| Formula | System | Functional | Remark | ε(+1/0) − E_VBM, a-Y2O3 [eV] |
|---|---|---|---|---|
| interstitial H near the a-Y2O3/a-SiO2 interface | 1.3 Å from interface 1 in a-SiO2, bonded to 1 O for q = +1 and to 1 Si for q = -1 | r2SCAN | one site in one model; one charge is only metastable; the same calculation in HSE06 missed its lab check | 4.65 |